formula & space group & method & remark & formation energy [eV per atom] \\
\hline
MgFe2B2 & I4/mmm & PBEsol & not the ground state & -0.22 \\
WNi3 & P63/mmc & r²SCAN+rVV10 & doubtful: it includes the strain energy of another functional's geometry & 0.02 \\